| formula | space group | theory | result |
|---|---|---|---|
| monoclinic Y₂Mg₂Ge₃ | C2/m | r2SCAN | bare conduction-electron plasma energy E_p 2.85 eV; lowest of the three principal unscreened plasma energies 2.24 eV; lowest plasmon energy 14.44 eV; solar absorptance at zero transmittance 53 %; visible light transmission (VLT) through a 10 nm film 30 %; width of the hyperbolic frequency range 0.00 eV |
| tetragonal Sr₂Ni₄SnAs₃ | P4̄m2 | r2SCAN | bare conduction-electron plasma energy E_p 4.02 eV; lowest of the three principal unscreened plasma energies 2.92 eV; lowest plasmon energy 15.01 eV; plasmonic figure of merit −ε′/ε″ at 633 nm 0.38; solar absorptance at zero transmittance 45 %; visible light transmission (VLT) through a 10 nm film 49 % |
| orthorhombic SrZn₂GaGe | Imm2 | r2SCAN | bare conduction-electron plasma energy E_p 4.50 eV; lowest of the three principal unscreened plasma energies 2.60 eV; lowest plasmon energy 12.99 eV; solar absorptance at zero transmittance 43 %; visible light transmission (VLT) through a 10 nm film 17 %; width of the hyperbolic frequency range 0.42 eV |
| orthorhombic CaMg₂Pt | Pnma | r2SCAN | bare conduction-electron plasma energy E_p 3.87 eV; lowest of the three principal unscreened plasma energies 3.44 eV; plasmonic figure of merit −ε′/ε″ at 633 nm 0.91; solar absorptance at zero transmittance 32 %; visible light transmission (VLT) through a 10 nm film 37 %; mean imaginary dielectric constant ε₂ due to interband transitions at wavelengths of 800 to 2500 nm 37 |
| tetragonal V₂Co₂Pd | P4/mbm | r2SCAN | bare conduction-electron plasma energy E_p 2.38 eV; lowest of the three principal unscreened plasma energies 2.06 eV; lowest plasmon energy 11.05 eV; solar absorptance at zero transmittance 38 %; visible light transmission (VLT) through a 10 nm film 10 %; width of the hyperbolic frequency range 0.00 eV |
| orthorhombic La₂Mg₄RhCu | Amm2 | r2SCAN | bare conduction-electron plasma energy E_p 3.03 eV; lowest of the three principal unscreened plasma energies 2.17 eV; lowest plasmon energy 11.34 eV; plasmonic figure of merit −ε′/ε″ at 633 nm 0.25; solar absorptance at zero transmittance 39 %; visible light transmission (VLT) through a 10 nm film 25 % |
| GdRh2In | P4/mmm | r2SCAN | bare conduction-electron plasma energy E_p 2.79 eV; lowest of the three principal unscreened plasma energies 2.63 eV; lowest plasmon energy 12.59 eV; interband threshold energy E_ib 0.39 eV; plasmonic figure of merit −ε′/ε″ at 633 nm 0.00; solar absorptance at zero transmittance 44 % |
| orthorhombic TaZn₅ | Cmmm | r2SCAN | bare conduction-electron plasma energy E_p 4.93 eV; lowest of the three principal unscreened plasma energies 4.34 eV; lowest plasmon energy 14.83 eV; solar absorptance at zero transmittance 46 %; visible light transmission (VLT) through a 10 nm film 23 %; width of the hyperbolic frequency range 0.00 eV |
| monoclinic Sc₃AuN | C2/c | r2SCAN | bare conduction-electron plasma energy E_p 2.86 eV; lowest of the three principal unscreened plasma energies 2.72 eV; lowest plasmon energy 13.09 eV; solar absorptance at zero transmittance 57 %; visible light transmission (VLT) through a 10 nm film 37 %; width of the hyperbolic frequency range 0.00 eV |
| hexagonal ScNi₂Sn | P6₃/mmc | r2SCAN | bare conduction-electron plasma energy E_p 3.29 eV; lowest of the three principal unscreened plasma energies 2.26 eV; lowest plasmon energy 13.95 eV; solar absorptance at zero transmittance 51 %; visible light transmission (VLT) through a 10 nm film 26 %; width of the hyperbolic frequency range 0.18 eV |
| monoclinic BaCu₃Si₂ | C2/m | r2SCAN | bare conduction-electron plasma energy E_p 3.69 eV; lowest of the three principal unscreened plasma energies 2.97 eV; lowest plasmon energy 12.16 eV; plasmonic figure of merit −ε′/ε″ at 633 nm 0.20; solar absorptance at zero transmittance 46 %; visible light transmission (VLT) through a 10 nm film 37 % |
| monoclinic Mg₂Rh₂Zn₃ | C2/m | r2SCAN | bare conduction-electron plasma energy E_p 4.36 eV; lowest of the three principal unscreened plasma energies 3.74 eV; lowest plasmon energy 13.14 eV; plasmonic figure of merit −ε′/ε″ at 633 nm 0.25; solar absorptance at zero transmittance 42 %; visible light transmission (VLT) through a 10 nm film 31 % |